Computed values

At the PBE level, a thin (100)-oriented layer of HfSi (ca. 14 Å thick, outermost hafnium exchanged for zirconium) shows a mean distance to the nearest neighbour of 2.573 Å, a height between the outermost atoms of 12.31 Å and a distance from a replaced site to the nearest atom of the rest of the film of 2.626 Å.